Computed values

## monoclinic Ga2AlPAs2 (Pm, No. 6), neutral As_{P} (next to 3 Al and 1 Ga), 24-atom cell
PBEsol+D3(BJ) results
calculated largest E_g near the Fermi energy: 1.042 eV
calculated highest occupied to lowest unoccupied eigenvalue gap: 1.042 eV

## monoclinic ordered Mg0.4Hg0.6S0.2Te0.8 (Cm, No. 8), neutral V_{Mg} (next to 4 Te), 30-atom cell
DFT (PBE) results
calculated largest E_g near the Fermi energy: 0.334 eV
calculated highest occupied to lowest unoccupied eigenvalue gap: 0.000 eV

## tetragonal ordered Hf0.5Zr0.5O2 (I4_1/a, No. 88), neutral V_{Hf}, 24-atom cell
DFT (PBEsol) results
calculated largest E_g near the Fermi energy: 3.457 eV
calculated highest occupied to lowest unoccupied eigenvalue gap: 0.000 eV

## monoclinic ordered In0.4Ga0.4Al0.2P (Cm, No. 8), As_{P} (next to 1 Al and 3 Ga), 1 in 15
DFT (PBEsol) results
calculated largest E_g near the Fermi energy: 1.265 eV
calculated highest occupied to lowest unoccupied eigenvalue gap: 1.265 eV